Calculated properties

potassium thallium telluride (KTlTe2) in I-4, #82 | DFT-PBEsol | formation energy -0.5 eV/atom
rubidium molybdenum sulfide (RbMo3S3) in P63/m, #176 | DFT-r2SCAN | magnetic moment 0.0 μB/atom